Calculated properties

formula; space group; method; remark; CBM effective mass [mₑ]
Ba2O2Te; C2/m, #12; PBEsol; -; 0.40
Tl2CaGeS4; I-42m, #121; r2SCAN; -; 0.53
K2Bi2O5 (potassium bismuth oxide); P1, #1; EV93; -; 2.22
Ag4Br3I; I-42m, #121; r2SCAN+D3(BJ)-ATM; -; 0.23
MgAg2SiSSe3; Cm; HSE06; -; 0.19
RbMgP; P4/nmm; TASK; -; 0.46
Sn4S7Se; R3m, #160; r2SCAN; -; 0.41
Cu4Mg2SiGeS8; Pm, #6; HISS; -; 0.35
Cs2Li4AsSb; Pmm2; HSEsol+SOC; -; 0.25
Sn2Ge2STe3; R3m, #160; LDA; -; 0.34
Mg3Zn4S7 (magnesium zinc sulfide); R3m, #160; r2SCAN+D3(BJ); -; 0.23
In5P3As2; R3m; r2SCAN; -; 0.04
AlB2AsPSb; Cm, #8; LDA; -; 0.39
InGa3BAs5; Cm, #8; LDA; doubtful: the gap is so narrow that the bands may be inverted; 0.04
MgY2GeO6; R-3; HLE16; -; 0.93
BiSb3Se4Te2; Pm, #6; rVV10; doubtful: the gap is so narrow that the bands may be inverted; 0.11